Calculated properties

the (10-11) ilmenite-type CuVO3 surface (R-3, rhombohedral) was studied in DFT (r2SCAN), where its surface formation energy equals 0.78 J/m2.
TiMo3Sn2 (P3m1) was studied in DFT (r2SCAN), where its volumetric mass density equals 7.32 g/cc, its formation energy with respect to competing phases equals 72 meV/atom, its atomisation energy per atom equals 4.74 eV atom⁻¹ and its density of states at the Fermi level equals 0.49 per eV per atom.